* MoF5 + SiH2Cl2 → Mo(SiHCl2)F4 + HF silylation transition state in the gas phase, reaction path with spin multiplicity 2: ωB97X-D3(BJ) breaking Mo–F bond length 2.14 Å, bond order (Mayer) of the Mo–F bond undergoing cleavage 0.46, breaking H–Si bond length 1.76 Å, bond order (Mayer) of the H–Si bond undergoing cleavage 0.34, length of the forming Mo–Si bond 2.76 Å, Mayer bond order of the developing molybdenum–silicon bond 0.58